Crystal & Space group & System & Functional & Remark & Result \\
\hline
SiMe4 adsorbed on bare Ti(0001) & - & molecular adsorbate, areal density 0.84 nm⁻² & vdW-DF2 & - & shortest C(adsorbate)-Ti(surface) bond length 2.67 Å \\
reaction Zn(Me-amd)(C2H5)* → Zn(C2H5)* + Me-amd* on Ir(111) & - & Me-amd: N,N'-dimethylacetamidinate & optB88-vdW//rev-vdW-DF2 & this method puts whole depositions too far uphill & reaction energy with each species adsorbed separately -0.59 eV \\
HfO2-covered GaAs(110) & - & O atom (bonded to 1 Ga at 1.82 Å and 1 Hf at 1.89 Å with an angle of 149°; at the interface) in a stack & r2SCAN ΔSCF on HSE06 geometries & atoms' shifts narrowly missed their lab check; one small model of the interface & O 1s CLS vs. mean BE inside a-HfO2 -1.40 eV \\
antiparallel bilayer of MoSi2N4 with its upper layer shifted 1/6 of the cell's long diagonal from AbBcBbA AcCbCcA stacking & - & sites lettered from the bottom, anions in capitals, AbBcBbA BaAcAaB is at 1/3 & r2SCAN+rVV10 & not checked against measurements & energy relative to AbBcBbA BaAcAaB stacking 51.88 meV per unit cell; vertical distance between the nearest atomic planes of adjacent layers 3.219 Å \\
scission of surface-bound CH3C(CH)CH into surface-bound CH3CCH and CH on the Al/Ni termination of NiAl(110) & - & - & RPBE//rev-vdW-DF2 & - & intrinsic activation energy of the surface step, from the adsorbed reactant 0.98 eV \\
cubic IrAl & Pm-3m & hydrogen hopping between interstitial positions & r2SCAN meta-GGA & not checked against measurements; the real crystal is probably full of vacancies, unlike this ideal one & classical energy barrier to three-dimensional migration (no ZPE) 0.62 eV; 3D migration energy barrier Em with zero-point correction 0.63 eV \\
Mo(110) surface with a 1/2 ML (2×1) oxygen overlayer in threefold sites & - & C atom (in C3H9Si; bonded to 3 H and Si; one of 3 alike) of reacted SiMe3(OEt) (split into C3H9Si (on O) and C2H5O (on Mo)), coverage 0.89 × 10¹⁴ cm⁻² & RPBE ΔSCF on r2SCAN+rVV10 geometries & its lab check passed, but had no case like this; other products may be lower & C 1s core-electron binding energy (CEBE) from EF on a scale anchored to one measured line 284.23 eV \\
w-AlN:Lu with Lu at 8.33% of cation sites & - & (0001) film, equibiaxial strain -2%, one SQS realization, cell contents Al44Lu4N48 & r2SCAN+rVV10 & - & mean Z* of Al normal to the c axis 2.55 e; mean c-axis Born effective charge of Al 2.69 e; mean Z* of Lu normal to the c axis 2.85 e; mean c-axis Born effective charge of Lu 3.00 e; mean Z* of N normal to the c axis -2.58 e; mean c-axis Born effective charge of N -2.71 e \\
gas-phase dissociative ionization e⁻ + BMe2(SMe) → BMe2 + SMe⁺ + 2 e⁻ & - & - & ωB97M-V//ωB97X-D3(BJ) & not checked against measurements & 0 K thermochemical threshold energy 13.79 eV \\
intermediate in the aqueous oxidation of the Si-H bond of Si(SiH3)(NH2)(OH)-H (a cluster model of silicon with nitrogen) by peracetic acid & - & 3 further explicit waters, etchant at 1 mol/L, multistep oxidation; at this point: adduct & B3LYP-D4/C-PCM & - & silicon–hydrogen separation along the bond to the leaving group 1.485 Å \\
(100) silicon with a 2×1 dimer reconstruction and every dimer atom singly F-terminated & - & etch step (*Si)2(*SiF)SiF + HF(g) → (*Si)2SiF2 + *SiHF (HF breaking the Si-Si dimer bond; biaxially strained by -2%), in-plane cell area of 1.14 nm² & r2SCAN+rVV10 & - & Si-F distance at the transition state (a bond that the reaction forms) 1.95 Å; Si-H distance at the transition state (a bond that the reaction forms) 2.09 Å; fluorine–hydrogen separation in the transition state for the bond that breaks 1.01 Å; TS bond distance of the Si–Si bond cleaved in the reaction 2.94 Å; TS imaginary frequency (lower bound) 399 cm⁻¹ \\
an extra Ru atom in hydrogenated amorphous carbon (a-C:H) with 36% H & - & charge 0, mean over cells' lowest sites & DD-PBE0 on r2SCAN geometries & not checked against measurements; the glass is a bond-switching model; the glass settled further in some cells & dissolution energy with respect to a free Ru atom -2.84 eV \\